Task: estimate the GW (G₀W₀@PBEsol) result for MgSnP2O8 (C2/m).
Answer: calculated widest gap near the Fermi level 5.682 eV and calculated gap between filled and empty levels 5.682 eV